Simulation summary

formula; symmetry; case; method; remark; result
Fe4Co3PtNi2; P4mm, no. 99; -; PBEsol; without LO-TO splitting; highest Γ-point phonon frequency 285 1/cm
(100)-oriented ordered In0.2Ga0.8Sb surface; Imm2, no. 44; 6.6 Å thick film; HLE16; -; valence band maximum below the vacuum level 5.8 eV
(110)-oriented V3Cr2Ru surface; P4/mmm, no. 123; 8.2 Å thick film; r²SCAN; -; DOS within ~0.2 eV of E_F 0.939 states/eV per atom
(101)-oriented CsRu2As2 surface; I4/mmm, no. 139; 3.9 Å thick film; r²SCAN; doubtful; DOS within ~0.2 eV of E_F 0.892 states/eV per atom